Ge2Mg3O8Zn [R-3m] was studied in vdW-DF-C09, where its mixing enthalpy with respect to Fd-3m Mg2GeO4 and Fd-3m Zn2GeO4 equals -4.282 meV atom⁻¹.